## the reaction RhF6* → RhF5* + F* on Rh(111) precovered with 15.9 Zn per nm², 1.01 nm² cell
harmonic transition-state theory on optB88-vdW//rev-vdW-DF2 results
remark: the same calculation in rev-vdW-DF2 missed its lab check on clean surfaces' barriers; it may split as it lands; may be too fast, as any rise to the separated fragments isn't counted; further bonds break past the saddle
base-10 logarithm of the forward reaction rate constant in s⁻¹ at 200 °C: 11.1
base-10 logarithm of the forward reaction rate constant in s⁻¹ at 300 °C: 11.5
base-10 logarithm of the forward reaction rate constant in s⁻¹ at 400 °C: 11.8

## reaction O2* → 2 O* on Ir(211) precovered with 1.6 MeCp per nm², 1.82 nm² cell
harmonic transition-state theory on r2SCAN+rVV10//rev-vdW-DF2 results
remark: the same calculation in rev-vdW-DF2 missed its lab check on clean surfaces' barriers; an adsorbed state may be short-lived; no saddle was found on the path
base-10 logarithm of the forward reaction rate constant in s⁻¹ at 200 °C: 12.9
base-10 logarithm of the forward reaction rate constant in s⁻¹ at 300 °C: 13.0
base-10 logarithm of the forward reaction rate constant in s⁻¹ at 400 °C: 13.1

## the reaction HCOOH* → HCO* + OH* on Ru(0001) precovered with 5.9 O per nm², 1.02 nm² cell
harmonic transition-state theory on rev-vdW-DF2 results
remark: this method missed its lab check on clean surfaces' barriers; the barrier may be too high, as the path starts above the reactants' lowest state
base-10 logarithm of the forward reaction rate constant in s⁻¹ at 200 °C: 3.8
base-10 logarithm of the forward reaction rate constant in s⁻¹ at 300 °C: 5.2
base-10 logarithm of the forward reaction rate constant in s⁻¹ at 400 °C: 6.3
log10(k_rev/s⁻¹) at 300 °C, per site at unit coverages: 5.9